Computed values

## tetragonal ReMoO₆ (P4/mmm, No. 123), +2% biaxial strain in the (001) plane
DFT-LDA results
remark: doubtful
distance from rhenium to the closest atom in its first coordination shell: 1.864 Å
first-shell Re bond distance (max.): 1.881 Å

## monoclinic SnReSe₄ (P2/m, No. 10)
rev-vdW-DF2 results
remark: doubtful: the run may have ended in a false, metastable or unconverged electronic or spin state
distance from rhenium to the closest atom in its first coordination shell: 2.485 Å
first-shell Re bond distance (max.): 2.551 Å